At the at 1550 nm, r2SCAN carried to HSE06's gap by Miller's rule level, NaCdBS3 (Cc) (wavelength: 1550) shows a largest phase-matched effective d at 1550 nm of 13.75 pm/V, a phase-matched d²/n³ at 1550 nm of 17.81 pm²/V², a powder's d at 1550 nm of 9.98 pm/V and a largest d for like polarisations at 1550 nm of 19.32 pm/V.